First-principles data

Calculations on a Ga atom (bonded to 5 O; 3.78 Å from the defect) at an O vacancy holding one H (charge +1; as H on metal; the missing O was bonded to 1 In and 2 Ga; nearest metals Ga at 1.7 Å, In at 2.1 Å, Ga at 2.3 Å, Ga at 3.2 Å and Ga at 3.4 Å) in amorphous In-Ga-O with In:Ga = 1:5 with HSE06 on r2SCAN geometries (remark: such values missed their lab check; a learned potential made the glass) yield a quadrupole coupling C_Q of ⁷¹Ga of 15.0 MHz.

Calculations on a Ga atom (bonded to 5 O; to 4 O without the defect; 2.19 Å from the defect) at an O vacancy (charge +2; the missing O was bonded to 3 Ga; nearest metals Ga at 2.2 Å, Ga at 2.6 Å, Ga at 2.6 Å, Ga at 3.1 Å and Ga at 3.2 Å) in amorphous In-Ga-O with In:Ga = 1:2 with HSE06 on r2SCAN geometries (remark: such values missed their lab check; a learned potential made the glass; includes a lasting rearrangement of the glass; the sign means little, as η is near 1) yield a quadrupole coupling C_Q of ⁷¹Ga of -20.9 MHz.

With r2SCAN, we obtain for a Ga atom (bonded to 4 O; 3.25 Å from the defect) at an O vacancy holding one H (charge -1; as H on metal; the missing O was bonded to 3 Ga; nearest metals Ga at 1.6 Å, Ga at 1.7 Å, Ga at 2.2 Å, Ga at 3.2 Å and Ga at 3.3 Å) in amorphous Ga-Zn-O with Ga:Zn = 5:1 (remark: such values missed their lab check; a learned potential made the glass; metals trap two of the electrons; the sign means little, as η is near 1) a quadrupole coupling C_Q of ⁷¹Ga of -18.9 MHz and a field-gradient asymmetry η of 0.97.

With r2SCAN with semicore states, we obtain for a Ga atom (bonded to 4 O at 1.80 to 1.93 Å) in amorphous indium gallium zinc oxide with an atomic ratio of In:Ga:Zn = 1:4:1 (defect-free, melt-quenched sample 7) (remark: such values missed their lab check; a learned potential made the glass) a quadrupole coupling C_Q of ⁷¹Ga of -33.1 MHz.

With HSE06 on r2SCAN geometries, we obtain for a Ga atom (bonded to 5 O; to 4 O without the defect; 3.59 Å from the defect) at an O vacancy holding one H (charge -1; as H on metal; the missing O was bonded to 1 Ga and 2 Zn; nearest metals Ga at 1.7 Å, Zn at 2.0 Å, Zn at 2.3 Å, Zn at 2.8 Å and Ga at 3.6 Å) in amorphous Ga-Zn-O with Ga:Zn = 1:1 (remark: such values missed their lab check; a learned potential made the glass; it may ionize in a larger cell; metals trap two of the electrons) a quadrupole coupling C_Q of ⁷¹Ga of 29.2 MHz.

Calculations on a Ga atom (bonded to 5 O at 1.82 to 2.17 Å) in amorphous In-Ga-O with In:Ga = 1:1 (defect-free, melt-quenched sample 5) with LAK on r2SCAN geometries (remark: such values missed their lab check; a learned potential made the glass) yield a quadrupole coupling C_Q of ⁷¹Ga of -31.9 MHz.

With HSE06 on r2SCAN geometries, we obtain for a Ga atom (bonded to 4 O; to 5 O without the defect; 2.79 Å from the defect) at an O vacancy (charge +2; the missing O was bonded to 2 In and 1 Ga; nearest metals In at 2.1 Å, In at 2.4 Å, Ga at 2.8 Å, Ga at 3.1 Å and Zn at 3.3 Å) in amorphous indium gallium zinc oxide with an atomic ratio of In:Ga:Zn = 2:3:1 (remark: such values missed their lab check; a learned potential made the glass; includes a lasting rearrangement of the glass) a quadrupole coupling C_Q of ⁷¹Ga of 18.2 MHz.

Calculations on a Ga atom (bonded to 4 O; 3.73 Å from the defect) at an O vacancy with one H 3.6 Å away (charge -1; as H on metal; the missing O was bonded to 2 Ga and 1 Zn; the metals nearest to the vacant site are Ga at 1.5 Å, Ga at 1.6 Å, Zn at 2.1 Å, Ga at 3.2 Å and Ga at 3.2 Å) in amorphous Ga-Zn-O with Ga:Zn = 2:1 with LAK on r2SCAN geometries (remark: such values missed their lab check; a learned potential made the glass; metals trap two of the electrons; includes a lasting rearrangement of the glass) yield a quadrupole coupling C_Q of ⁷¹Ga of -14.7 MHz.

Calculations on a Ga atom (bonded to 6 O; 3.89 Å from the defect) at interstitial H (charge -1; as H on metal; nearest metals In at 1.9 Å, In at 2.0 Å, In at 2.3 Å, Ga at 3.2 Å and In at 3.3 Å) in amorphous In-Ga-O with In:Ga = 2:1 with r2SCAN (remark: such values missed their lab check; a learned potential made the glass; usually not the lowest form at this charge) yield a quadrupole coupling C_Q of ⁷¹Ga of -21.9 MHz and a field-gradient asymmetry η of 0.50.

With r2SCAN, we obtain for a Ga atom (bonded to 5 O; 3.33 Å from the defect) at interstitial H (charge +1; as a hydroxyl; nearest metals Ga at 2.4 Å, Ga at 2.4 Å, Ga at 2.8 Å, Ga at 3.0 Å and Ga at 3.3 Å) in amorphous-phase Ga2O3 (remark: such values missed their lab check; a learned potential made the glass) a quadrupole coupling C_Q of ⁷¹Ga of 17.2 MHz and a field-gradient asymmetry η of 0.42.

Calculations on a Ga atom (bonded to 4 O; 3.36 Å from the defect) at an O vacancy holding one H (charge -1; as H on metal; the missing O was bonded to 1 In, 1 Ga and 1 Zn; nearest metals Zn at 1.7 Å, In at 2.0 Å, Ga at 2.6 Å, Ga at 3.4 Å and Ga at 3.6 Å) in amorphous InGaZnO4 (cooled at 3 K/ps) with HSE06 on r2SCAN geometries (remark: such values missed their lab check; a learned potential made the glass; metals trap two of the electrons, and in HSE06 such forms are almost never as stable as charge +1) yield a quadrupole coupling C_Q of ⁷¹Ga of 19.3 MHz.

Calculations on a Ga atom (bonded to 4 O; 3.91 Å from the defect) at interstitial H (charge +1; as a hydroxyl; nearest metals Zn at 2.2 Å, Zn at 2.4 Å, In at 2.6 Å, Zn at 2.6 Å and Ga at 2.9 Å) in amorphous indium gallium zinc oxide with an atomic ratio of In:Ga:Zn = 1:3:2 with HSE06 on r2SCAN geometries (remark: such values missed their lab check; a learned potential made the glass) yield a quadrupole coupling C_Q of ⁷¹Ga of -29.3 MHz.